First-principles data

orthorhombic SrCa2Pd (Pnma) by r²SCAN → interband ε_2 at 3 eV 4.0, interband ε_2 at 5 eV 2.2
rhombohedral LaAl4Cm3O12 (R32) by HSE → calculated band gap with SOC 5.14 eV